{"compound": "gas-phase abstraction Pt(MeCp)(CH3)3 + CH3 → Pt(MeCp)(CH2)(CH3)2 + CH4", "method": "transition-state theory with Eckart tunneling on ωB97M-V//ωB97X-D3(BJ)", "remark": "not checked against measurements", "log10 P_rxn (per collision, T = 100 °C, high-pressure limit)": -10.2, "log10 P_rxn (per collision, T = 200 °C, high-pressure limit)": -9.2, "log10 P_rxn (per collision, T = 300 °C, high-pressure limit)": -8.5, "log10 P_rxn (per collision, T = 400 °C, high-pressure limit)": -7.9}
{"compound": "gas-phase silylation Ir(acac)(cod) + Si2H6 → Ir(SiH3)(cod) + SiH3OC(CH3)(CHC(CH3)(O))", "system": "acac: acetylacetonate, cod: 1,5-cyclooctadiene", "method": "transition-state theory with Eckart tunneling on ωB97M-V//ωB97X-D3(BJ)", "remark": "not checked against measurements; a far lower saddle may exist", "log10 P_rxn (per collision, T = 100 °C, high-pressure limit)": -14.3, "log10 P_rxn (per collision, T = 200 °C, high-pressure limit)": -11.4, "log10 P_rxn (per collision, T = 300 °C, high-pressure limit)": -10.3, "log10 P_rxn (per collision, T = 400 °C, high-pressure limit)": -9.6}
{"compound": "the gas-phase oxidative addition Mo(CH2CHCH2)Cp(CO) + Si2H6 → Mo(CH2CHCH2)(SiH3)2Cp(CO)", "method": "transition-state theory with Eckart tunneling on ωB97M-V//ωB97X-D3(BJ)", "remark": "this method missed its lab check on rates; part of the path wasn't followed, so the barrier may be higher; overstated, as the saddle lies below the reactants; may be far slower at low pressure", "log10 P_rxn (per collision, T = 100 °C, high-pressure limit)": -6.1, "log10 P_rxn (per collision, T = 200 °C, high-pressure limit)": -6.1, "log10 P_rxn (per collision, T = 300 °C, high-pressure limit)": -6.1, "log10 P_rxn (per collision, T = 400 °C, high-pressure limit)": -6.1}
{"compound": "a-WO3 with 4.1 OH/nm² (W native oxide model)", "system": "reaction O-H* + Hf(OiPr)4 → O-Hf(OiPr)3* + iPrOH (Hf(OiPr)4 = tetraisopropoxohafnium), 1.46 nm² supercell, gas pressure 10 Pa", "method": "transition-state theory on optB88-vdW//r²SCAN+rVV10", "remark": "r2SCAN+rVV10 missed its lab check on sticking probabilities; an upper limit; no saddle was found; one patch of a glass that a learned potential made", "log10 of the reaction probability at 250 °C": 0.0}
{"compound": "clean Mo(110)", "system": "reaction [O]* + Mo(CO)6 → [O]Mo(CO)5* + CO at a full inhibitor layer of CF3COOH (bound by CF3COOH → C2OF3* + O* + ½ H2; 3.9 per nm²), less one molecule per cell,, 1.54 nm² supercell, gas pressure 10 Pa", "method": "transition-state theory on rev-vdW-DF2//r²SCAN+rVV10", "remark": "not checked against measurements; no saddle was found; the products lie above the transition state; with estimated vibrations", "log10 of the reaction probability at 250 °C": -9.6}
{"compound": "the gas-phase reaction Al(CH3)3 + Si(NH2)(OSiH3)3 → Al(CH3)2(NH2) + Si(CH3)(OSiH3)3", "system": "second reactant: a molecular model of an amino group on oxide; surface modeled: silicon oxynitride", "method": "transition-state theory with Eckart tunneling on ωB97M-V//ωB97X-D3(BJ)", "remark": "not checked against measurements", "log10 P_rxn (per collision, T = 100 °C, high-pressure limit)": -12.1, "log10 P_rxn (per collision, T = 200 °C, high-pressure limit)": -11.3, "log10 P_rxn (per collision, T = 300 °C, high-pressure limit)": -10.7, "log10 P_rxn (per collision, T = 400 °C, high-pressure limit)": -10.3}
{"compound": "the gas-phase ligand exchange IrCp(CO)2 + AlH3 → IrH(CO)2 + AlH2Cp", "method": "transition-state theory with Eckart tunneling on ωB97M-V//ωB97X-D3(BJ)", "remark": "not checked against measurements; in ωB97M-V at 300 °C it's limited by the products' separation, so only an upper bound; one step's saddle wasn't found in DFT", "log10 P_rxn (per collision, T = 100 °C, high-pressure limit)": -14.4, "log10 P_rxn (per collision, T = 200 °C, high-pressure limit)": -10.8, "log10 P_rxn (per collision, T = 300 °C, high-pressure limit)": -8.8, "log10 P_rxn (per collision, T = 400 °C, high-pressure limit)": -7.8}
{"compound": "gas-phase reaction WF6 + cyclo[CH2SiH2CH2SiH2] → W(CH2SiH2CH2SiH2F)F5", "system": "second reactant: a molecular model of a carbosilane ring of two Si; surface modeled: a low-k organosilicate", "method": "transition-state theory with Eckart tunneling on ωB97M-V//ωB97X-D3(BJ)", "remark": "not checked against measurements", "log10 P_rxn (per collision, T = 100 °C, high-pressure limit)": -26.0, "log10 P_rxn (per collision, T = 200 °C, high-pressure limit)": -21.7, "log10 P_rxn (per collision, T = 300 °C, high-pressure limit)": -18.9, "log10 P_rxn (per collision, T = 400 °C, high-pressure limit)": -16.9}
{"compound": "reaction AlH(CH3)2(g) + Si2Cl6(g) → Al(SiCl3)(CH3)2(g) + SiHCl3(g)", "method": "transition-state theory with Eckart tunneling on ωB97M-V//ωB97X-D3(BJ)", "remark": "not checked against measurements; a far lower saddle may exist", "log10 P_rxn (per collision, T = 100 °C, high-pressure limit)": -14.3, "log10 P_rxn (per collision, T = 200 °C, high-pressure limit)": -12.5, "log10 P_rxn (per collision, T = 300 °C, high-pressure limit)": -11.3, "log10 P_rxn (per collision, T = 400 °C, high-pressure limit)": -10.4}
{"compound": "gas-phase ligand exchange Ir(hfac)(CO)2 + AlH3 → IrH(CO)2 + AlH2(hfac)", "system": "hfac: hexafluoroacetylacetonate", "method": "transition-state theory with Eckart tunneling on ωB97M-V//ωB97X-D3(BJ)", "remark": "not checked against measurements; overstated, as the saddle lies below the reactants; the pair may be trapped as a complex", "log10 P_rxn (per collision, T = 100 °C, high-pressure limit)": -1.0, "log10 P_rxn (per collision, T = 200 °C, high-pressure limit)": -1.7, "log10 P_rxn (per collision, T = 300 °C, high-pressure limit)": -2.1, "log10 P_rxn (per collision, T = 400 °C, high-pressure limit)": -2.4}
{"compound": "AlN(0001) with θ(NH2) = 0.75 and θ(NH3) = 0.25 per top-layer Al atom", "system": "reaction N-H* + MoO2(acac)2 → N-MoO2(acac)* + Hacac (MoO2(acac)2 = bis(acetylacetonato)dioxomolybdenum), 1.00 nm² supercell, gas pressure 10 Pa", "method": "transition-state theory on r²SCAN+rVV10", "remark": "this method missed its lab check on sticking probabilities; a higher saddle may lie on the way; an unconfirmed saddle; an upper limit; from a constrained structure, not a true saddle; the polar slab has an unscreened field", "log10 of the reaction probability at 250 °C": -16.1}
{"compound": "Cu2O(100) with 5.6 bridging OH per nm² (a model of copper's native oxide)", "system": "reaction [C4H9O3P]H* + MoCl5 → [C4H9O3P]MoCl4* + HCl at a full inhibitor layer of butylphosphonic acid (bound by BuPO3H2 + OH* → PC4H10O3* + H2O; 5.6 per nm²), 1.43 nm² cell, gas at 10 Pa", "method": "transition-state theory on optB88-vdW//r²SCAN+rVV10", "remark": "not checked against measurements; from a constrained structure, not a true saddle; with estimated vibrations", "log10 of the reaction probability at 400 °C": -35.7}
{"compound": "gas-phase ligand exchange Si(CH3)3(N(CH3)2) + Zn(C2H5)2 → Si(CH2CH3)(CH3)3 + Zn(N(CH3)2)(C2H5)", "method": "transition-state theory with Eckart tunneling on ωB97M-V//ωB97X-D3(BJ)", "remark": "not checked against measurements", "log10 P_rxn (per collision, T = 100 °C, high-pressure limit)": -25.9, "log10 P_rxn (per collision, T = 200 °C, high-pressure limit)": -22.2, "log10 P_rxn (per collision, T = 300 °C, high-pressure limit)": -19.7, "log10 P_rxn (per collision, T = 400 °C, high-pressure limit)": -18.0}
{"compound": "non-crystalline Ta2O5 with 4.7 surface OH groups per square nanometer", "system": "reaction O-H* + Ru(EtCp)2 → O-Ru(EtCp)* + EtCpH (Ru(EtCp)2 = bis(ethylcyclopentadienyl)ruthenium) at a full inhibitor layer of acetic acid (bound by AcOH + OH* → C2H3O2* + H2O; 3.9 per nm²), less one molecule per cell,, 1.27 nm² supercell, gas pressure 10 Pa", "method": "transition-state theory on optB88-vdW//r²SCAN+rVV10", "remark": "not checked against measurements; no saddle was found; one patch of a glass that a learned potential made; the products lie above the transition state; the slab has a lower form; with estimated vibrations", "log10 of the reaction probability at 250 °C": -10.2}
{"compound": "non-crystalline HfO2 with 6.7 surface OH groups per square nanometer", "system": "reaction O-H* + MoCl5 → O-MoCl4* + HCl, 1.19 nm² supercell, gas pressure 10 Pa", "method": "transition-state theory on r²SCAN+rVV10", "remark": "this method missed its lab check on sticking probabilities; one patch of a glass that a learned potential made; the saddle may be that of another motion; with estimated vibrations", "log10 of the reaction probability at 250 °C": 0.0}
{"compound": "gas-phase oxidative addition Pt(CH3)2(cod) + H2 → PtH2(CH3)2(cod)", "system": "cod: 1,5-cyclooctadiene", "method": "transition-state theory with Eckart tunneling on ωB97M-V//ωB97X-D3(BJ)", "remark": "this method missed its lab check on rates; may be far slower at low pressure", "log10 P_rxn (per collision, T = 100 °C, high-pressure limit)": -18.4, "log10 P_rxn (per collision, T = 200 °C, high-pressure limit)": -15.3, "log10 P_rxn (per collision, T = 300 °C, high-pressure limit)": -13.3, "log10 P_rxn (per collision, T = 400 °C, high-pressure limit)": -11.9}
{"compound": "clean W(110)", "system": "reaction Hf(NO3)4 → HfN3O10* + O* + NO* (in which further bonds part too), 1.13 nm² supercell, gas pressure 10 Pa", "method": "transition-state theory on r²SCAN+rVV10", "remark": "this method missed its lab check on sticking probabilities; a lower, reacted state exists; an upper limit; no saddle was found", "log10 of the reaction probability at 250 °C": 0.0}
{"compound": "gas-phase ligand exchange Cu(iPr-amd) + SiH2Cl2 → CuCl + SiH2ClN(C(CH3)(NCH(CH3)2))(CH(CH3)2)", "system": "iPr-amd: N,N'-diisopropylacetamidinate", "method": "transition-state theory with Eckart tunneling on ωB97M-V//ωB97X-D3(BJ)", "remark": "not checked against measurements; a lower saddle may exist; overstated, as the saddle lies below the reactants; the pair may be trapped as a complex", "log10 P_rxn (per collision, T = 100 °C, high-pressure limit)": -1.4, "log10 P_rxn (per collision, T = 200 °C, high-pressure limit)": -2.5, "log10 P_rxn (per collision, T = 300 °C, high-pressure limit)": -3.3, "log10 P_rxn (per collision, T = 400 °C, high-pressure limit)": -3.8}
{"compound": "gas-phase reaction Hf(CH3O)(MeCp)2(CH3) + SiH3OH → Hf(OSiH3)(MeCp)2(CH3) + CH3OH", "system": "second reactant: a molecular model of a lone silanol, in its smallest model; surface modeled: silica", "method": "transition-state theory with Eckart tunneling on ωB97M-V//ωB97X-D3(BJ)", "remark": "not checked against measurements; overstated, as the saddle lies below the reactants", "log10 P_rxn (per collision, T = 100 °C, high-pressure limit)": -5.7, "log10 P_rxn (per collision, T = 200 °C, high-pressure limit)": -6.0, "log10 P_rxn (per collision, T = 300 °C, high-pressure limit)": -6.1, "log10 P_rxn (per collision, T = 400 °C, high-pressure limit)": -6.2}
{"compound": "the gas-phase abstraction Ni(EtCp)2 + H → Ni(cyclo[C(CH2CH2)CHCHCHCH])(EtCp) + H2", "method": "transition-state theory with Eckart tunneling on ωB97M-V//ωB97X-D3(BJ)", "remark": "not checked against measurements; spin-contaminated; part of the path wasn't followed, so the barrier may be higher", "log10 P_rxn (per collision, T = 100 °C, high-pressure limit)": -8.1, "log10 P_rxn (per collision, T = 200 °C, high-pressure limit)": -7.0, "log10 P_rxn (per collision, T = 300 °C, high-pressure limit)": -6.3, "log10 P_rxn (per collision, T = 400 °C, high-pressure limit)": -5.7}
{"compound": "the gas-phase reaction CH3CH2OH + SiF(OSiH3)3 → HF + Si(OSiH3)3(OCH2CH3)", "system": "second reactant: a molecular model of a fluoride; surface modeled: silica", "method": "transition-state theory with Eckart tunneling on ωB97M-V//ωB97X-D3(BJ)", "remark": "not checked against measurements", "log10 P_rxn (per collision, T = 100 °C, high-pressure limit)": -17.6, "log10 P_rxn (per collision, T = 200 °C, high-pressure limit)": -15.4, "log10 P_rxn (per collision, T = 300 °C, high-pressure limit)": -13.9, "log10 P_rxn (per collision, T = 400 °C, high-pressure limit)": -12.8}
{"compound": "hydroxylated monoclinic ZrO2(-111), with 4.5 bridging OH per nm²", "system": "reaction [C4H9S]* + MoCl5 → Cl* + [C4H9S]MoCl4 at a full inhibitor layer of butanethiol (bound by BuSH + OH* → C4H9S* + H2O; 3.0 per nm²), less one molecule per cell,, 1.33 nm² cell, gas at 10 Pa", "method": "transition-state theory on HSE06-D3(BJ)//r²SCAN+rVV10", "remark": "not checked against measurements; no saddle was found; the products lie above the transition state; with estimated vibrations", "log10 of the reaction probability at 400 °C": 0.0}
{"compound": "clean TiN (100) facet", "system": "reaction Ru(EtCp)2 → C14H17Ru* + H* (by C-H scission, on the surface's metal atoms; Ru(EtCp)2 = bis(ethylcyclopentadienyl)ruthenium) at a full inhibitor layer of acetic acid (bound by AcOH → C2H3O2* + ½ H2; 5.6 per nm²), less one molecule per cell,, 1.78 nm² supercell, gas pressure 10 Pa", "method": "transition-state theory on r²SCAN+rVV10", "remark": "not checked against measurements; no saddle was found; the products lie above the transition state; with estimated vibrations", "log10 of the reaction probability at 250 °C": -8.0}
{"compound": "formation of HfI3 and CH3I from HfI4 and CH3 via gas-phase abstraction", "method": "transition-state theory with Eckart tunneling on ωB97M-V//ωB97X-D3(BJ)", "remark": "not checked against measurements; in ωB97M-V at 300 °C it's limited by the products' separation, so only an upper bound; part of the path wasn't followed, so the barrier may be higher; strong spin-orbit coupling is left out", "log10 P_rxn (per collision, T = 100 °C, high-pressure limit)": -13.6, "log10 P_rxn (per collision, T = 200 °C, high-pressure limit)": -10.5, "log10 P_rxn (per collision, T = 300 °C, high-pressure limit)": -8.7, "log10 P_rxn (per collision, T = 400 °C, high-pressure limit)": -7.7}
{"compound": "gas-phase oxidative addition Rh(acac)(cod) + HCl → RhH(acac)(cod)Cl", "system": "acac: acetylacetonate, cod: 1,5-cyclooctadiene", "method": "transition-state theory with Eckart tunneling on ωB97M-V//ωB97X-D3(BJ)", "remark": "this method missed its lab check on rates; may be far slower at low pressure", "log10 P_rxn (per collision, T = 100 °C, high-pressure limit)": -12.7, "log10 P_rxn (per collision, T = 200 °C, high-pressure limit)": -10.9, "log10 P_rxn (per collision, T = 300 °C, high-pressure limit)": -9.7, "log10 P_rxn (per collision, T = 400 °C, high-pressure limit)": -8.8}
{"compound": "non-crystalline TiO2 with 4.1 surface OH groups per square nanometer", "system": "reaction O-H* + Hf(OtBu)4 → O-Hf(OtBu)3* + tBuOH (Hf(OtBu)4 = tetrakis(tert-butoxo)hafnium), 1.46 nm² supercell, gas pressure 10 Pa", "method": "transition-state theory on rev-vdW-DF2//r²SCAN+rVV10", "remark": "this method missed its lab check on sticking probabilities; an upper limit; no saddle was found; one patch of a glass that a learned potential made; the path is probably at a poor site", "log10 of the reaction probability at 250 °C": 0.0}
{"compound": "gas-phase ligand exchange Pt(CH3)2(cod) + SiH2Cl2 → Pt(CH3)(cod)Cl + SiH2ClCH3", "system": "cod: 1,5-cyclooctadiene", "method": "transition-state theory with Eckart tunneling on ωB97M-V//ωB97X-D3(BJ)", "remark": "not checked against measurements; part of the path wasn't followed, so the barrier may be higher", "log10 P_rxn (per collision, T = 100 °C, high-pressure limit)": -22.7, "log10 P_rxn (per collision, T = 200 °C, high-pressure limit)": -19.3, "log10 P_rxn (per collision, T = 300 °C, high-pressure limit)": -17.2, "log10 P_rxn (per collision, T = 400 °C, high-pressure limit)": -15.6}
{"compound": "non-crystalline Al2O3 with 7.2 surface OH groups per square nanometer", "system": "reaction O-H* + AlMe2(OiPr) → O-AlMe2* + iPrOH (AlMe2(OiPr) = isopropoxodimethylaluminium), 1.11 nm² supercell, gas pressure 10 Pa", "method": "transition-state theory on r²SCAN+rVV10", "remark": "this method missed its lab check on sticking probabilities; an unconfirmed saddle; one patch of a glass that a learned potential made; the slab has a lower form; with estimated vibrations", "log10 of the reaction probability at 250 °C": 0.0}
{"compound": "SiH2I2 + CH3OH → SiH2IOCH3 + HI (gas-phase protonolysis)", "method": "transition-state theory with Eckart tunneling on ωB97M-V//ωB97X-D3(BJ)", "remark": "this method missed its lab check on rates; a lower saddle may exist", "log10 P_rxn (per collision, T = 100 °C, high-pressure limit)": -11.9, "log10 P_rxn (per collision, T = 200 °C, high-pressure limit)": -10.5, "log10 P_rxn (per collision, T = 300 °C, high-pressure limit)": -9.6, "log10 P_rxn (per collision, T = 400 °C, high-pressure limit)": -9.0}
{"compound": "gas-phase oxidative addition WCp2 + HCl → WHCp2Cl", "method": "transition-state theory with Eckart tunneling on ωB97M-V//ωB97X-D3(BJ)", "remark": "this method missed its lab check on rates; needs a change of spin, so may be far slower; overstated, as the saddle lies below the reactants; may be far slower at low pressure; strong spin-orbit coupling is left out", "common logarithm of the high-pressure-limit reaction probability per collision at 100 °C on the triplet potential energy surface": -2.9, "common logarithm of the high-pressure-limit reaction probability per collision at 200 °C on the triplet potential energy surface": -3.1, "common logarithm of the high-pressure-limit reaction probability per collision at 300 °C on the triplet potential energy surface": -3.3, "common logarithm of the high-pressure-limit reaction probability per collision at 400 °C on the triplet potential energy surface": -3.3}
{"compound": "gas-phase reaction HfCl4 + Si(OH)(OSiH3)3 → Hf(OSi(OSiH3)3)Cl3 + HCl", "system": "second reactant: a molecular model of a lone silanol; surface modeled: silica", "method": "transition-state theory with Eckart tunneling on ωB97M-V//ωB97X-D3(BJ)", "remark": "not checked against measurements; another of the model's groups binds in the highest saddle, which may lie too low; overstated, as the saddle lies below the reactants", "log10 P_rxn (per collision, T = 100 °C, high-pressure limit)": -4.2, "log10 P_rxn (per collision, T = 200 °C, high-pressure limit)": -4.9, "log10 P_rxn (per collision, T = 300 °C, high-pressure limit)": -5.3, "log10 P_rxn (per collision, T = 400 °C, high-pressure limit)": -5.6}
{"compound": "clean Pt(111)", "system": "reaction [C2H3O2]* + MoCl5 → Cl* + [C2H3O2]MoCl4* at a full inhibitor layer of acetic acid (bound by AcOH → C2H3O2* + ½ H2; 7.2 per nm²), 1.67 nm² supercell, gas pressure 10 Pa", "method": "transition-state theory on rev-vdW-DF2//r²SCAN+rVV10", "remark": "not checked against measurements; an unconfirmed saddle; each molecule is taken to wait as the bound ion; with estimated vibrations", "log10 of the reaction probability at 400 °C": -18.1}